{"compound": "δ-Ni₂Al₃", "space_group": "P3̄m1", "system": "(112̄0) surface, thickness t = 6.0 Å", "method": "r2SCAN+rVV10", "work function Φ [eV]": 4.82}
{"compound": "tetragonal Zn₄PdCa₂Si₃", "space_group": "P4̄m2", "system": "Cd_Ca center, site fraction 1/8", "method": "r2SCAN+SOC", "remark": "doubtful: it includes the strain energy of another functional's geometry", "substitution energy E_sub [eV]": 2.54}